First-principles data

Calculations on holes in Ni2Sc2O7 in Fd-3m with HSE06 + SOC yield a peak τ-scaled power factor σS²/τ at 300 K of 35 ×10¹⁰ W/(m K² s), a peak τ-scaled power factor σS²/τ at 600 K of 63 ×10¹⁰ W/(m K² s) and a peak τ-scaled power factor σS²/τ at 900 K of 69 ×10¹⁰ W/(m K² s).
Calculations on p-type transport in double perovskite Sr₂YNbO₆ with r2SCAN + SOC (remark: The holes are so heavy that they may hop rather than move in bands, which the calculation assumes) yield a peak τ-scaled power factor σS²/τ at 900 K of 27 ×10¹⁰ W/(m K² s).